At the RPBE level, N2H4 on Ru(0001) with every fcc hollow filled by H (0.99 intact molecules per nm²) shows a shortest bond from adsorbate N to surface Ru of 2.57 Å.

At the vdW-DF2 level, N adatom on clean RuAl(110) (coverage of 1.00 nm⁻²) shows a shortest bond from adsorbate N to surface Ru of 1.91 Å.